According to r2SCAN+rVV10, ThAsTe [P4/nmm] has a bandwidth of hyperbolic dispersion of 1.04 eV, a CIELAB chroma of 8, a lightness in CIE L*a*b* colour space of 64, a colour coordinate a* of 0.00, a b* (yellowness/blueness) of -8 and a minimum plasma frequency over polarization directions of 0.82 eV.
At the r2SCAN level, beta-CaGe2 shows a bandwidth of hyperbolic dispersion of 0.00 eV, a CIELAB chroma of 5, a lightness in CIE L*a*b* colour space of 75, a colour coordinate a* of -2, a b* (yellowness/blueness) of -5 and a fraction of incident solar radiation absorbed by a flat surface of 56 %.
At the r2SCAN level, Mg2NiZn3 [P63/mmc] shows a bandwidth of hyperbolic dispersion of 0.00 eV, a CIELAB chroma of 2, a lightness in CIE L*a*b* colour space of 86, a colour coordinate a* of 2, a b* (yellowness/blueness) of 1 and a minimum plasma frequency over polarization directions of 4.29 eV.
At the r2SCAN level, LiPb2 [I41/amd] shows a bandwidth of hyperbolic dispersion of 0.00 eV, a CIELAB chroma of 2, a lightness in CIE L*a*b* colour space of 91, a colour coordinate a* of 1, a b* (yellowness/blueness) of 2 and a minimum plasma frequency over polarization directions of 4.85 eV.
At the r2SCAN level, Li6Al2Sn [P-3m1] shows a bandwidth of hyperbolic dispersion of 0.30 eV, a CIELAB chroma of 10, a lightness in CIE L*a*b* colour space of 72, a colour coordinate a* of 4, a b* (yellowness/blueness) of -9 and a minimum plasma frequency over polarization directions of 2.35 eV.
According to r2SCAN, ordered Sr0.5Ca0.5Al2 [F-43m] has a bandwidth of hyperbolic dispersion of 0.00 eV, a CIELAB chroma of 10, a lightness in CIE L*a*b* colour space of 79, a colour coordinate a* of 8, a b* (yellowness/blueness) of -6 and a minimum plasma frequency over polarization directions of 5.56 eV.
According to r2SCAN, Y3AsS2 [I4/mmm] has a bandwidth of hyperbolic dispersion of 0.00 eV, a CIELAB chroma of 28, a lightness in CIE L*a*b* colour space of 50, a colour coordinate a* of 27, a b* (yellowness/blueness) of 6 and a minimum plasma frequency over polarization directions of 4.58 eV.
At the r2SCAN level, Zr3AlC [Cmcm] shows a bandwidth of hyperbolic dispersion of 0.00 eV, a CIELAB chroma of 4, a lightness in CIE L*a*b* colour space of 72, a colour coordinate a* of 1, a b* (yellowness/blueness) of 4 and a minimum plasma frequency over polarization directions of 2.26 eV.